First-principles data

Q: What does r²SCAN+rVV10 give for Rb₂CaPbCl₆ (P2₁/c)?
A: The atomic volume is 30.9 A^3/atom.

Q: What does r2SCAN meta-GGA give for Ba₃PuRe₂N₈ (P-3m1)?
A: The modulus of the Pu atomic spin moment with SO coupling is 3.36 μ_B.

Q: What does r2SCAN meta-GGA give for Cu2TiAl (Fm-3m) (remark: metallic, and in good metals electrons carry most of the heat)?
A: The electron thermal conductivity ke at 300 K (WF law) is 47 W/(m·K), the Pugh's ratio B/G is 2.24, the longitudinal wave speed cL is 6.18 km s⁻¹, the transverse sound velocity is 3.27 km s⁻¹, the mean sound velocity vm is 3.65 km s⁻¹, the θD is 458 K and the minimal lattice thermal conductivity (k_min) is 1.3 W/(m·K).

Q: What does r2SCAN meta-GGA give for SrAuScSe3 (Cmcm)?
A: The atomic volume is 24.0 A^3/atom.